Calculated properties

| Formula | Symmetry | Case | Method | Remark | Result |
|---|---|---|---|---|---|
| Tl2Ni3Se4 | Fmmm | [010]–[100] shear strain: +2.4% | DFT-PBEsol | doubtful: it relaxed to a cell whose proportions differ from the given one's by over 8% | E(ε) − E(0) 0.606 meV atom⁻¹; τ_shear 0.391 GPa |
| Sn2ZnCdTe4 | P3m1 | (0001)-plane biaxial strain: +1% | rev-vdW-DF2 | - | E(ε) − E(0) 1.062 meV atom⁻¹; average in-plane stress (tensile positive) 0.531 GPa |
| Rh5Sn3 | Cmmm | biaxially strained by -3.6% in the (001) plane, cell otherwise fixed | PET-MAD-S 1.6 (machine-learned potential) | - | E(ε) − E(0) 50.98 meV atom⁻¹; average in-plane stress (tensile positive) -15.84 GPa |
| FeRuPt4Ni4 | P4mm | -0.75% biaxial strain in the (110) plane | hybrid DFT (HSE06) | doubtful | E(ε) − E(0) -0.297 meV atom⁻¹; average in-plane stress (tensile positive) -1.439 GPa |
| Cu2ZnGeSe4 | Pmn21 | +1.6% biaxial strain in the (100) plane | PET-OMAD-S (machine-learned potential) | - | E(ε) − E(0) 3.879 meV atom⁻¹; average in-plane stress (tensile positive) 1.787 GPa |
| TiAl2 | I41/amd | biaxially strained by +1.5% in the (001) plane, cell otherwise fixed | PET-OMAD-S (machine-learned potential) | - | E(ε) − E(0) 5.319 meV atom⁻¹; average in-plane stress (tensile positive) 3.568 GPa |
| Mg3P2O8 | Cmce | +2% biaxial strain in the (001) plane, other dimensions held | PET-MAD-S 1.6 (machine-learned potential) | - | E(ε) − E(0) 6.606 meV atom⁻¹; average in-plane stress (tensile positive) 4.969 GPa |
| Nb2SnReSe8 | Cm | +2.25% uniaxial strain along [010], other dimensions held | rev-vdW-DF2 | - | E(ε) − E(0) 3.771 meV atom⁻¹; uniaxial stress (tension positive) 2.506 GPa |
| InGaAl3P5 | R3m | (0001)-plane biaxial strain: +3.6% | PET-MAD-S 1.6 (machine-learned potential) | - | E(ε) − E(0) 27.72 meV atom⁻¹; average in-plane stress (tensile positive) 5.475 GPa |
| Hg2Zn2S3Te | R3m | (11-20)-plane biaxial strain: -1% | PET-MAD-S 1.6 (machine-learned potential) | - | E(ε) − E(0) 1.301 meV atom⁻¹; average in-plane stress (tensile positive) -0.897 GPa |
| TiMnCoGa | F-43m | (001)-plane biaxial strain: -1.6% | MACE-MPA-0 (machine-learned potential) | - | E(ε) − E(0) 3.870 meV atom⁻¹; average in-plane stress (tensile positive) -2.966 GPa |
| In2Al5Sb6As | R3m | (0001)-plane biaxial strain: -4.5% | DFT-PBEsol | - | E(ε) − E(0) 44.02 meV atom⁻¹; average in-plane stress (tensile positive) -5.535 GPa |